Within RPBE at r2SCAN's lattice, the Be–vacancy complex (Be(Al)–V(N)) in wurtzite aluminum nitride (Cs geometry, charge q = 0) is found to have an interatomic distance d_Be–N from the defect Be, averaged over 3 adjacent N atoms of 1.709 Å.